Simulation summary

crystal; case; functional; remark; result
the reaction Mo((CH3)3CN)2(N(CH3)2)2* → Mo((CH3)3CN)2(N(CH3)2)* + N(CH3)2* on Mo(110) precovered with 2.3 (CH3)3CN per nm²; 1.75 nm² cell; r²SCAN+rVV10//rev-vdW-DF2; the same calculation in rev-vdW-DF2 missed its lab check on clean surfaces' barriers; "E_TS − E_IS, with the adsorbed reactant as initial state 0.53 eV; E_TS relative to the gas-phase reactant -1.80 eV; TS energy shift, covered minus clean surface, gas-referenced 2.74 eV"
amorphous indium gallium zinc oxide with an atomic ratio of In:Ga:Zn = 1:3:2; "O atom (bonded to 2 In and 2 Zn; 3.76 Å from the defect) at interstitial H (charge -1; as a hydroxyl; nearest metals Zn at 2.6 Å, Zn at 2.7 Å, Ga at 2.7 Å, In at 2.8 Å and Ga at 2.9 Å)"; DFT (r2SCAN); "not checked against measurements; a learned potential made the glass; metals trap two of the electrons, and in HSE06 such forms are almost never as stable as charge +1; without the cell's charged background, about 0.2 eV higher per unit of positive charge; with the core hole its sign may differ"; "initial-state O 1s core-level binding energy shift relative to the O average in the defect-free film -0.13 eV; initial-state oxygen 1s core-electron binding energy minus that of the same atom without the defect 0.06 eV"